First-principles data

MnFr₃H₆ [Fm3̄m, no. 225] by r2SCAN => magnetic polarization J 0.22 T, degree of spin polarisation at the Fermi energy 92 %